At the one-shot HSE06 on r²SCAN+rVV10 orbitals and geometries level, the 4-cation-layer brookite TiO2(111) slab in vacuum (orientation given for a 9.2 × 5.4 × 5.1 Å bulk cell, each surface carrying 4 adsorbed HF per 74 Å²) (remark: this method missed its lab check; sensitive to the arrangement of H; the k-mesh can miss a band edge) shows an ionization energy (IE) from the bulk VBM to the mean vacuum level of the two faces of 8.78 eV.
According to one-shot HSE06 on r²SCAN+rVV10 orbitals and geometries, a substrate-free HfO2 film 6 cation layers thick, cut parallel to the (001) plane of the monoclinic P21/c crystal (2×1 surface cell, unpassivated surfaces, 2 In_Hf and 1 V_O per 53 Å² supercell, dopants in the central layers of the slab) (remark: not checked against measurements; the k-mesh can miss a band edge) has an ionization energy of the surface with the higher vacuum level of 8.18 eV, an ionisation potential referenced to the lower of the two faces' vacuum levels of 7.67 eV, a higher-vacuum-level-side electron affinity of 4.10 eV, a depth of the conduction band minimum below the lower of the two surface vacuum levels of 3.59 eV and a calculated energy gap (counting any surface states) of 4.08 eV.
According to one-shot HSE06 on r²SCAN+rVV10 orbitals and geometries, a substrate-free Hf0.5Zr0.5O2 film 6 cation layers thick, cut parallel to the (111) plane of the monoclinic P21/c crystal (Hf and Zr in alternate planes, bare, doped with 1 Ge for Hf per 49 Å² cell, dopants in the outermost cation layer) (remark: not checked against measurements; includes a lasting rearrangement of the host; the k-mesh can miss a band edge) has an IE (dopant-side face) of 8.19 eV, a far-side ionization potential (IP) of 7.81 eV, a surface electron affinity on the side of the slab closer to the dopants of 2.86 eV, an electron affinity (E_vac − EC), far face of 2.48 eV and a calculated energy gap (counting any surface states) of 5.33 eV.
According to r²SCAN+rVV10, an unsupported 8-cation-layer Hf0.5Zr0.5O2 (112) slab cleaved from the tetragonal P42/nmc phase (orientation given for a 3.6 Å × 3.6 Å × 5.2 Å cell, alternating hafnium and zirconium planes, biaxial strain ε = -1.5%, bare surfaces) (remark: the same calculation in HSE06 missed its lab check; the k-mesh can miss a band edge) has an ionization energy (IE) from the bulk VBM to the mean vacuum level of the two faces of 7.31 eV.
At the HSE06 on r²SCAN+rVV10 geometries level, a substrate-free HfO2 film with a thickness of 2 cation layers, cut parallel to the (001) plane of the polar Pca21 crystal (c as the polar axis, uptake of 2 H2O per surface in a 26 Å² cell) (remark: this method missed its lab check; it may have no barrier to the lower form; sensitive to the arrangement of H; only metastable; the k-mesh can miss a band edge) shows an IP (bulk VBM, P⁺ surface) of 6.18 eV and an IP (bulk VBM, P⁻ surface) of 6.62 eV.
At the one-shot HSE06 on r²SCAN+rVV10 orbitals and geometries level, a free-standing rutile (P42/mnm) SnO2(110) slab with 4 cation layers ((2×1) cell, 2 NH3(ads)/43 Å² on each side) (remark: not checked against measurements; sensitive to the arrangement of H; the k-mesh can miss a band edge) shows an energy from the valence band maximum to the vacuum level (average of both surfaces) of 6.47 eV, an E_vac − E_CBM averaged over both faces of 3.18 eV and a calculated energy gap (counting any surface states) of 3.29 eV.
At the r²SCAN+rVV10 level, an unsupported 6-cation-layer HfO2 (101) slab cleaved from the tetragonal P42/nmc phase (indexed on a 3.6 × 3.6 × 5.2 Å cell, with 2 H2O taken up on each face, doped with 1 La for Hf and 1 interstitial H per 45 Å² cell, dopants in the middle layers) (remark: not checked against measurements; sensitive to the arrangement of H; the k-mesh can miss a band edge) shows an ionisation energy at the face with the higher vacuum level before doping of 6.91 eV, an ionisation potential at the surface with the lower vacuum level before doping of 6.05 eV, an electron affinity at the face with the higher pre-doping vacuum level of 3.02 eV, an EA at the face with the lower vacuum level prior to doping of 2.16 eV and a calculated energy gap (counting any surface states) of 3.89 eV.
According to r²SCAN+rVV10, a free-standing (101) film of 6 cation layers cut from tetragonal (P42/nmc) ZrO2 (indexed on a 3.6 × 3.6 × 5.2 Å cell, bare, doped with 2 Sc for Zr and 1 O vacancy per 45 Å² cell, dopants in the outermost cation layer) (remark: not checked against measurements; the k-mesh can miss a band edge) has an IE (dopant-side face) of 6.60 eV, a far-side ionization potential (IP) of 6.81 eV, a surface electron affinity on the side of the slab closer to the dopants of 2.66 eV, an electron affinity (E_vac − EC), far face of 2.87 eV and a calculated energy gap (counting any surface states) of 3.94 eV.
According to r²SCAN+rVV10, a free-standing (001) film of 6 cation layers cut from antipolar orthorhombic (Pbca) HfO2 (indexed on a 10.0 × 5.2 × 5.0 Å cell, bare, doped with 2 Al for Hf and 1 O vacancy per 52 Å² cell, dopants in the outermost cation layer) (remark: not checked against measurements; the k-mesh can miss a band edge) has an IE (dopant-side face) of 6.21 eV, a far-side ionization potential (IP) of 7.09 eV, a surface electron affinity on the side of the slab closer to the dopants of 2.33 eV, an electron affinity (E_vac − EC), far face of 3.21 eV and a calculated energy gap (counting any surface states) of 3.88 eV.
According to r²SCAN+rVV10, an unsupported (001) thin film of β-phase (C2/m) Ga2O3 with a thickness of 6 cation layers (indexed on a 12.2 × 3.0 × 5.8 Å cell, 2×1 supercell, 2 O per face replaced by NH, per 37 Å² cell) (remark: not checked against measurements; sensitive to the arrangement of H; the k-mesh can miss a band edge) has an energy from the valence band maximum to the vacuum level (average of both surfaces) of 6.73 eV and a calculated energy gap (counting any surface states) of 2.67 eV.
According to r²SCAN+rVV10, a substrate-free (0001) slab of 4 cation planes cut from hexagonal La2O3 (space group P-3m1) (2 O added as peroxide to each face per 53 Å² cell, 2×2, Miller indices referred to a 3.9 × 3.9 × 6.1 Å cell) (remark: the same calculation in HSE06 missed its lab check; the k-mesh can miss a band edge) has an ionization energy (IE) from the bulk VBM to the mean vacuum level of the two faces of 5.51 eV.
At the r²SCAN+rVV10 level, a free-standing (101) film of 6 cation layers cut from anatase (I41/amd) TiO2 (2×1 cell, bare, doped with 2 Al for Ti and 1 O vacancy per 39 Å² cell, dopants in the second cation layer) (remark: not checked against measurements; the k-mesh can miss a band edge) shows an IE (dopant-side face) of 7.79 eV, a far-side ionization potential (IP) of 7.66 eV, a surface electron affinity on the side of the slab closer to the dopants of 5.12 eV, an electron affinity (E_vac − EC), far face of 5.00 eV and a calculated energy gap (counting any surface states) of 2.66 eV.
At the one-shot HSE06 on r²SCAN+rVV10 orbitals and geometries level, a freestanding GeO2 thin film with (110) surfaces and 4 cation layers derived from the orthorhombic α-PbO2-type structure (Pbcn) (orientation given for a 4.3 × 5.3 × 4.8 Å bulk cell, each surface carrying 2 adsorbed HF per 33 Å²) (remark: not checked against measurements; sensitive to the arrangement of H; the k-mesh can miss a band edge) shows an energy from the valence band maximum to the vacuum level (average of both surfaces) of 9.61 eV, an E_vac − E_CBM averaged over both faces of 5.07 eV and a calculated energy gap (counting any surface states) of 4.54 eV.
According to one-shot HSE06 on r²SCAN+rVV10 orbitals and geometries, a free-standing (001) film of 6 cation layers cut from polar orthorhombic (Pca21) ZrO2 (polar axis c, 1×2 cell, with 2 × (OH⁻ added on the positive face and H⁺ added on the negative face), doped with 2 Dy for Zr and 1 O vacancy per 53 Å² cell, dopants in the outermost cation layer at the polarization's positive face) (remark: not checked against measurements; includes a lasting rearrangement of the host; sensitive to the arrangement of H; the k-mesh can miss a band edge; 4f levels left out) has an ionisation potential at the positive polar surface of 7.45 eV, an IE of the P⁻ face of 6.28 eV, an electron affinity of the positive polar surface of 2.47 eV, a P− surface electron affinity of 1.31 eV and a calculated energy gap (counting any surface states) of 4.98 eV.
At the one-shot HSE06 on r²SCAN+rVV10 orbitals and geometries level, a free-standing (101) film of 6 cation layers cut from tetragonal (P42/nmc) ZrO2 (indexed on a 3.6 × 3.6 × 5.2 Å cell, bare, doped with 2 Ga for Zr and 1 O vacancy per 45 Å² cell, dopants in the middle layers) (remark: not checked against measurements; the doped film is only metastable; the k-mesh can miss a band edge) shows an ionization energy of the surface with the higher vacuum level of 7.90 eV, an ionisation potential referenced to the lower of the two faces' vacuum levels of 7.83 eV, a higher-vacuum-level-side electron affinity of 2.84 eV, a depth of the conduction band minimum below the lower of the two surface vacuum levels of 2.77 eV and a calculated energy gap (counting any surface states) of 5.06 eV.
According to one-shot HSE06 on r²SCAN+rVV10 orbitals and geometries, a freestanding anatase (I41/amd) TiO2 (101) slab with 6 cation layers (2×1, bare, 1 Zn for Ti and 1 O vacancy per cell (39 Å²), dopants in the cation layer just beneath the outermost one) (remark: not checked against measurements; the k-mesh can miss a band edge) has an IE (dopant-side face) of 7.98 eV and a far-side ionization potential (IP) of 8.31 eV.
At the one-shot HSE06 on r²SCAN+rVV10 orbitals and geometries level, a substrate-free ZrO2 film with a thickness of 8 cation layers, cut parallel to the (101) plane of the polar Pca21 crystal (polar c axis, 1 NH substituting for O per face in a 37 Å² surface cell) (remark: not checked against measurements; it may have no barrier to the lower form; sensitive to the arrangement of H; only metastable; the k-mesh can miss a band edge) shows an ionisation potential at the positive polar surface of 5.32 eV, a P− surface electron affinity of 3.02 eV and a calculated energy gap (counting any surface states) of 3.90 eV.
According to r²SCAN+rVV10, an unsupported 6-cation-layer Hf0.5Zr0.5O2 (001) slab cleaved from the antipolar Pbca phase (indexed with a 10.0 × 5.2 × 5.1 Å unit cell, Hf and Zr alternating plane by plane, unpassivated faces, 2 Gd at Hf sites plus 1 vacant O site per 53 Å² cell, dopants in the next-to-outermost cation layer) (remark: not checked against measurements; includes a lasting rearrangement of the host; the k-mesh can miss a band edge; 4f levels left out) has an IE (dopant-side face) of 7.85 eV, a far-side ionization potential (IP) of 6.73 eV, a surface electron affinity on the side of the slab closer to the dopants of 4.23 eV, an electron affinity (E_vac − EC), far face of 3.10 eV and a calculated energy gap (counting any surface states) of 3.63 eV.
At the r²SCAN+rVV10 level, a substrate-free film of 7 cation layers cut parallel to (0001) from a wurtzite-type ZnO crystal (P63mc) (2×2 cell, with 2 × (OH⁻ added on the positive face and H⁺ added on the negative face), doped with 1 In for Zn and 1 N for O per 36 Å² cell, dopants in the outermost cation layer at the polarization's positive face) (remark: not checked against measurements; sensitive to the arrangement of H; the k-mesh can miss a band edge) shows an ionisation potential at the positive polar surface of 5.40 eV, an IE of the P⁻ face of 4.45 eV, an electron affinity of the positive polar surface of 4.38 eV, a P− surface electron affinity of 3.43 eV and a calculated energy gap (counting any surface states) of 1.02 eV.
According to one-shot HSE06 on r²SCAN+rVV10 orbitals and geometries, a substrate-free film of 7 cation layers cut parallel to (0001) from a wurtzite-type AlN crystal (P63mc) (2 × 2, OH⁻ and H⁺ adsorbed on the positive and negative faces respectively, 3 of each per cell, 1 Y for Al per 33 Å² cell in the outermost cation layer on the positive side) (remark: not checked against measurements; includes a lasting rearrangement of the host; sensitive to the arrangement of H; the k-mesh can miss a band edge) has an ionisation potential at the positive polar surface of 5.90 eV, an IE of the P⁻ face of 4.16 eV, an electron affinity of the positive polar surface of 2.56 eV, a P− surface electron affinity of 0.82 eV and a calculated energy gap (counting any surface states) of 3.34 eV.
According to r²SCAN+rVV10, a substrate-free ZrO2 film 6 cation layers thick, cut parallel to the (-111) plane of the monoclinic P21/c crystal (bare slab, 2 Lu_Zr + 1 V_O per 44 Å² cell, Lu in the middle layers) (remark: not checked against measurements; the k-mesh can miss a band edge; 4f levels left out) has an ionization energy of the surface with the higher vacuum level of 6.85 eV, an ionisation potential referenced to the lower of the two faces' vacuum levels of 6.80 eV, a higher-vacuum-level-side electron affinity of 3.07 eV, a depth of the conduction band minimum below the lower of the two surface vacuum levels of 3.02 eV and a calculated energy gap (counting any surface states) of 3.78 eV.
According to r²SCAN+rVV10, a substrate-free ZrO2 film with a thickness of 6 cation layers, cut parallel to the (100) plane of the polar Pca21 crystal (c-polar, 1×2 surface cell (51 Å²), clean faces, 1 Mg_Zr + 1 V_O, in the middle of the film) (remark: not checked against measurements; the doped film is only metastable; the k-mesh can miss a band edge) has an ionization energy of the surface with the higher vacuum level of 7.58 eV, an ionisation potential referenced to the lower of the two faces' vacuum levels of 7.41 eV, a higher-vacuum-level-side electron affinity of 3.74 eV, a depth of the conduction band minimum below the lower of the two surface vacuum levels of 3.57 eV and a calculated energy gap (counting any surface states) of 3.84 eV.
At the r²SCAN+rVV10 level, a free-standing rock-salt (Fm-3m) MgO(100) slab with 7 cation layers (3x3 cell, bare film, Sr-doped at 1 Mg sites, cell area 79 Å², dopants in the 2nd cation layer) (remark: not checked against measurements; the k-mesh can miss a band edge) shows an IE (dopant-side face) of 5.50 eV, a far-side ionization potential (IP) of 5.45 eV, a surface electron affinity on the side of the slab closer to the dopants of 1.26 eV, an electron affinity (E_vac − EC), far face of 1.22 eV and a calculated energy gap (counting any surface states) of 4.24 eV.
At the r²SCAN+rVV10 level, a substrate-free ZrO2 film with a thickness of 6 cation layers, cut parallel to the (001) plane of the polar Pca21 crystal (polar axis [001], (1×2) surface cell of 53 Å² with 2 × (OH⁻ adsorbed on the P+ surface, H⁺ on the P− surface) and 2 In_Zr + 1 V_O, dopants at the slab center) (remark: not checked against measurements; sensitive to the arrangement of H; the k-mesh can miss a band edge) shows an ionisation potential at the positive polar surface of 6.59 eV, an IE of the P⁻ face of 7.03 eV, an electron affinity of the positive polar surface of 2.59 eV, a P− surface electron affinity of 3.03 eV and a calculated energy gap (counting any surface states) of 4.00 eV.